DFT results

- substitutional fluorine impurity (F_O) in amorphous InGaZnO4 prepared by melt quenching at 270 K/ps, mean across sites: DD-PBE0 (remark: a learned potential made the glass; not checked against measurements; the sites that gave a value needn't be typical) Fermi level, counted upwards from the conduction band minimum, at which the ion takes two electrons and parts into a neutral O vacancy and a distant ion (charge +1) 0.13 eV
- chlorine substituting for oxygen in amorphous indium gallium zinc oxide (In:Ga:Zn = 4:2:3), O site coordinated by one Ga (1.82 Å), two Zn (1.97, 2.02 Å) and one In (2.26 Å) in the pristine host: HSE06 (relaxed in HSE06) (remark: a learned potential made the glass; not checked against measurements; one site in one model; includes a lasting rearrangement of the glass) Fermi level, counted upwards from the conduction band minimum, at which the ion takes two electrons and parts into a neutral O vacancy and a distant ion (charge +1) 0.22 eV
- Cl on O's site in amorphous In-Ga oxide (In:Ga = 3:1), at an O site originally bonded to Ga at 1.81 Å, Ga at 1.99 Å, In at 2.10 Å: HSE (remark: a learned potential made the glass; not checked against measurements; one site in one model) Fermi level, counted upwards from the conduction band minimum, at which the ion takes two electrons and parts into a neutral O vacancy and a distant ion (charge +1) 0.54 eV